First-principles data

LDA predicts that Si5C3Ge2 [Imm2] has a longest distance from C to its first shell of neighbours of 1.991 Å. PBEsol gives Hf3TiC4 [Pmmm] (biaxially strained by -2% in the (001) plane) a longest distance from C to its first shell of neighbours of 2.300 Å and a strain normal to the (001) plane of 1.111 %. PBE gives HfTiC2 [Pmmn] (biaxially strained by +2.25% in the (010) plane) a longest distance from C to its first shell of neighbours of 2.364 Å and a strain normal to the (010) plane of -0.982 %. PBEsol gives Ta2TiVC4 [Pmmm] (biaxially strained by +1.6% in the (010) plane) a longest distance from C to its first shell of neighbours of 2.227 Å and a strain normal to the (010) plane of -0.508 %. PBE predicts that CoAuC2Se2 [Pc] (biaxially strained by -1.5% in the (001) plane) has a longest distance from C to its first shell of neighbours of 2.207 Å and a strain normal to the (001) plane of 0.645 %. PBE predicts that CaCO3 [Pnma] has a longest distance from C to its first shell of neighbours of 1.303 Å. r2SCAN predicts that Ti3CN2 [Immm] (biaxially strained by -2.4% in the (010) plane) has a longest distance from C to its first shell of neighbours of 2.155 Å and a strain normal to the (010) plane of 1.147 %. r2SCAN predicts that Ti4CN3 [C2/m] (biaxially strained by +1.5% in the (001) plane) has a longest distance from C to its first shell of neighbours of 2.143 Å and a strain normal to the (001) plane of -0.757 %. PBE+D3(BJ) predicts that Sb2CO5 [Imm2] (under 3 GPa pressure) has a longest distance from C to its first shell of neighbours of 1.283 Å and a change in volume of -3.315 %. PBE predicts that CsB2C6 [Amm2] (-1.6% uniaxial strain along [010]) has a longest distance from C to its first shell of neighbours of 1.535 Å and a mean transverse strain of 0.295 %. PBEsol gives CdCO [I2_12_12_1] (biaxially strained by +1% in the (001) plane) a longest distance from C to its first shell of neighbours of 1.430 Å and a strain normal to the (001) plane of -0.811 %. PBEsol predicts that HfZr2Nb2C2N3 [Imm2] (under uniaxial strain of +2.4% in the [100] direction) has a longest distance from C to its first shell of neighbours of 2.329 Å and a mean transverse strain of -0.564 %. PBE gives SiGeC14 [Imm2] (biaxially strained by +3% in the (001) plane) a longest distance from C to its first shell of neighbours of 1.826 Å and a strain normal to the (001) plane of -1.041 %. PBE predicts that ZrTa2WC4 [Cmmm] has a longest distance from C to its first shell of neighbours of 2.296 Å. r2SCAN gives SiC [Pmma] a longest distance from C to its first shell of neighbours of 1.569 Å. rev-vdW-DF2 gives TaSi2C3 [Imm2] (biaxially strained by +1% in the (001) plane) a longest distance from C to its first shell of neighbours of 1.819 Å and a strain normal to the (001) plane of -0.578 %. r2SCAN gives ZrVC2 [C2/m] (under uniaxial strain of +0.8% in the [100] direction) a longest distance from C to its first shell of neighbours of 2.337 Å and a mean transverse strain of -0.250 %. LDA predicts that Ge5Si6C5 [Cm] (at 4 GPa) has a longest distance from C to its first shell of neighbours of 2.029 Å and a change in volume of -2.882 %. r2SCAN gives Sn2C3Si3 [Cm] (under uniaxial strain of +2.25% in the [001] direction) a longest distance from C to its first shell of neighbours of 2.251 Å and a mean transverse strain of -0.565 %. r2SCAN predicts that HfTa4C5 [Immm] (under uniaxial strain of +1% in the [001] direction) has a longest distance from C to its first shell of neighbours of 2.283 Å and a mean transverse strain of -0.231 %. PBE gives Hf2Ta3WC6 [C2] (-2% uniaxial strain along [100]) a longest distance from C to its first shell of neighbours of 2.284 Å and a mean transverse strain of 0.503 %. PBEsol gives Ta3WVC5 [Imm2] (biaxially strained by +2% in the (001) plane) a longest distance from C to its first shell of neighbours of 2.230 Å and a strain normal to the (001) plane of -1.348 %. rev-vdW-DF2 gives SiCN2H5BrCl2 [Pmm2] (under 0.5 GPa pressure) a longest distance from C to its first shell of neighbours of 1.091 Å and a change in volume of -2.349 %. PBE gives MoSi3C4 [Cm] (-3% uniaxial strain along [001]) a longest distance from C to its first shell of neighbours of 2.123 Å and a mean transverse strain of 0.742 %. PBE gives Hf4CN3 [Cmmm] (+0.5% biaxial strain in the (001) plane) a longest distance from C to its first shell of neighbours of 2.273 Å and a strain normal to the (001) plane of -0.300 %. PBEsol gives CrW2CN2 [Amm2] (under uniaxial strain of +0.5% in the [100] direction) a longest distance from C to its first shell of neighbours of 2.164 Å and a mean transverse strain of -0.098 %. PBEsol gives C2Si3 [Cm] (-2.4% uniaxial strain along [100]) a longest distance from C to its first shell of neighbours of 1.930 Å and a mean transverse strain of 0.662 %. PBE gives Ti2MoWCN [Imm2] (biaxially strained by +1.5% in the (001) plane) a longest distance from C to its first shell of neighbours of 2.171 Å and a strain normal to the (001) plane of -1.595 %. PBEsol gives W8SiCN6 [Fmm2] (-1% uniaxial strain along [100]) a longest distance from C to its first shell of neighbours of 2.387 Å and a mean transverse strain of 0.325 %. PBE gives Ta3Mo2VC6 [Pm] (biaxially strained by -3% in the (100) plane) a longest distance from C to its first shell of neighbours of 2.347 Å and a strain normal to the (100) plane of 2.597 %. rev-vdW-DF2 gives PbSi3C [C2/m] (under 2 GPa pressure) a longest distance from C to its first shell of neighbours of 1.557 Å and a change in volume of -3.476 %. PBE predicts that Co2CS [Pmn21] has a longest distance from C to its first shell of neighbours of 1.975 Å.